Calculated properties

At the r2SCAN-D4//ωB97X-D3(BJ) level, gaseous Si(GeH3)Cl3 (name: trichloro(germyl)silane) (remark: not checked against measurements) shows an adiabatic ionization energy of 9.38 eV, an adiabatic electron affinity of 0.80 eV and an anion vertical detachment energy of 2.82 eV.
According to ωB97M-V//ωB97X-D3(BJ), gaseous YCl2(SMe2) (name: dichloro(dimethyl sulfide)yttrium) (remark: not checked against measurements) has an adiabatic ionization energy of 5.37 eV.
According to ωB97M-V//ωB97X-D3(BJ), gaseous FeF(CO) (name: carbonylfluoroiron) (remark: not checked against measurements) has an adiabatic ionization energy of 7.81 eV.
At the ωB97M-V//ωB97X-D3(BJ) level, gaseous MoCl4(PMe3)2 (name: tetrachlorobis(trimethylphosphine)molybdenum) (remark: not checked against measurements) shows an adiabatic ionization energy of 7.40 eV, a vertical electron affinity of 2.52 eV, an adiabatic electron affinity of 2.90 eV and an anion vertical detachment energy of 3.09 eV.